[r2SCAN ΔSCF on r2SCAN+rVV10 geometries] hydroxylated anatase TiO2(001) slab with 4.7 terminally bound OH per nm² of surface, surface Ti atom (bonded to 5 O, and to O of the adsorbate; 1.6 Å below the adsorbate-free surface's top heavy atom) beside intact adsorbed BuOH, adsorbed at a surface density of 0.78 × 10¹⁴ per cm² (remark: the real surface's full reconstruction is left out; its calibration, in a metal, may not carry over; less sure for a transition metal in a compound): core-level Ti 2p3/2 binding energy (from the vacuum level of the adsorbate-free surface, calibrated to one measured line) = 463.53 eV
[PBEsol ΔSCF on r2SCAN+rVV10 geometries] clean (001) face of TiSi2 in the C54 structure, surface Ti atom (bonded to 8 Si, and to P of the adsorbate; level with the adsorbate-free surface's top heavy atom) beside reacted PCl3 (split into P (on Si and Ti) and 3 × Cl (on Ti)), adsorbed at a surface density of 0.64 × 10¹⁴ per cm² (remark: its lab check passed, but had no case like this; the thin slab distorts; the surface is metastable, as it has a lower form; its calibration, in a metal, may not carry over; other products may be lower): core-level Ti 2p3/2 binding energy (from the Fermi level, calibrated to one measured line) = 453.80 eV